First-principles data

Crystal, Space group, Theory, DOS(EF) (with SOC) [per eV per atom]
Ba8SbP4, C2/m, r²SCAN+rVV10, 0.17
Fr5Sb2Br12, C2/m, r²SCAN+rVV10, 0.35
SnPbBa, P3m1, r2SCAN meta-GGA, 0.017
BiGaRbH, P3m1, r²SCAN+rVV10, 0.005
Pt2VTi, P4/mmm, r2SCAN meta-GGA, 0.60
La3AuO, Cmcm, r²SCAN+rVV10, 0.62
Mo6PbS8, R-3, r2SCAN meta-GGA, 0.43
SnLa, Cmcm, r2SCAN meta-GGA, 0.58
PbSe, P63mc, r²SCAN+rVV10, 0.009
AuBa4SbI2, P2/m, r²SCAN+rVV10, 0.26
Ir3MnBa2O12, R-3m, r2SCAN meta-GGA, 0.22
HfFeRhIn, F-43m, r2SCAN meta-GGA, 0.37